Computed values

## TiTe in P4/nmm, sheet, 2 layers
HISS results
calculated energy gap: 0.00 eV

## CoITe in No. 11
rev-vdW-DF2 results
E_form: -0.30 eV/atom

## AlInSe3, nanosheet
r2SCAN results
calculated widest band gap in the vicinity of the Fermi level: 1.544 eV
calculated highest occupied to lowest unoccupied eigenvalue gap: 1.544 eV

## Bi2Br2MgMnS4 in No. 12
r2SCAN results
remark: not the ground state
reciprocal of the direction-averaged inverse hole effective mass: 0.846 m_0
largest atomic spin magnetic moment: 4.474 Bohr magnetons

## AuCaSb in No. 186
PBEsol results
E_form: -0.84 eV/atom

## Br6Li2Pd in No. 162
r2SCAN+D3(BJ) results
E_form: -1.14 eV/atom

## Mg3RuZn8 in No. 156, Cu_Mg defect (next to 1 Mg, 3 Ru and 12 Zn), on 1 of 9 sublattice sites
SOGGA results
N(E) within ~0.4 eV of EF: 0.246 states/eV per atom

## Br6K2Ru in No. 12, (110) facet, thickness t = 11.7 Å
r2SCAN+D3(BJ) results
surface energy γ: 0.16 J m-2

## In5RbS8 in No. 12, Se_S defect (site 4 of 4), on 1 of 16 sublattice sites
r2SCAN results
cell length a: 19.28 Å
unit-cell parameter b: 3.893 Å
unit-cell parameter c: 9.371 Å
average nearest-neighbor distance at the 3-coordinate dopant site: 2.671 Å
relative change in volume per atom: 1.157 %

## SeTe3W2 in No. 11
r2SCAN+rVV10 results
electron band mass: 0.52 m_0

## Hf3S10Ti2 in No. 12, nanosheet, 1 monolayer
HSE06+D3(BJ) results
calculated smallest valence-to-conduction band gap at the same k-point: 1.375 eV

## Cu2Rb2STe in No. 38, Sb_S defect, on 1 of 6 sublattice sites
DD-r2SCANH results
calculated highest occupied to lowest unoccupied eigenvalue gap: 2.027 eV
net spin magnetic moment per cell: 1 Bohr magnetons
largest atomic spin magnetic moment: 0.463 Bohr magnetons